Calculated properties

compound & space group & case & method & remark & result \\
\hline
rocksalt OSm & - & under 3 GPa & GGA-PBEsol & - & calculated energy gap 0.00 eV \\
C3Nb2SiTa2 & R3m, No. 160 & - & r²SCAN & - & N(E) within ~0.2 eV of EF 0.505 states/eV per atom \\
delta-NW & - & - & r²SCAN & without LO-TO splitting & highest phonon wavenumber at q = 0 (without LO–TO splitting) 480 cm-1 \\
Sc2Se3 & R-3m, No. 166 & - & PET-OMat-S+D3(BJ) (machine-learned potential) & - & Hill-averaged shear modulus GH 23.66 GPa; Hill-averaged Young's modulus 58.99 GPa; C11 97.86 GPa; C12 25.25 GPa; C13 16.38 GPa; C33 53.94 GPa \\